orthorhombic Ni₅AuSn₂ (Amm2) by HSE → computed band gap 0.00 eV
rhombohedral MgTaI₄ (R3̄m) by r2SCAN+D3(BJ) → formation energy -0.77 eV per atom